Calculated properties

Within DD-PBE0 on HSE06 geometries, Mo on Ga's site in β-Ga2O3 (space group C2/m) (charge +2, spin 1/2, on the Ga site with 6 O at a mean 2.00 Å, about Cs symmetry, nucleus: Mo with 6 O at 1.90 to 2.09 Å, part of the defect and with the most spin) (remark: transition-metal guests' couplings missed their lab check; the orbital term is left out, and may be large) is found to have an isotropic ⁹⁵Mo hyperfine coupling a of 80.8 MHz and an axial ⁹⁵Mo hyperfine coupling b (A∥ = a + 2b) of 35.1 MHz.
Within PBEsol on HSE06 geometries, the Mo_i defect in wurtzite GaN (charge +3, spin 3/2, about Cs symmetry, nucleus: Mo with 6 N at 2.04 to 2.45 Å and 5 Ga at 2.44 to 2.69 Å, part of the defect and with the most spin) (remark: transition-metal guests' couplings missed their lab check; the orbital term is left out, and may be large) is found to have an isotropic ⁹⁵Mo hyperfine coupling a of 48.7 MHz and an axial ⁹⁵Mo hyperfine coupling b (A∥ = a + 2b) of -1.09 MHz.
The (Mo_In–Mg_In) defect complex in c-In2O3 (charge +1, spin 1/2, on the In site with 6 O at a mean 2.18 Å and the In site with 6 O at a mean 2.19 Å, about C1 symmetry, nucleus: Mo with 6 O at 1.81 to 2.20 Å, part of the defect and with the most spin) was studied in DD-PBE0 on HSE06 geometries (remark: transition-metal guests' couplings missed their lab check; the orbital term is left out, and may be large), where its isotropic ⁹⁵Mo hyperfine coupling a equals 91.8 MHz and its axial ⁹⁵Mo hyperfine coupling b (A∥ = a + 2b) equals 34.8 MHz.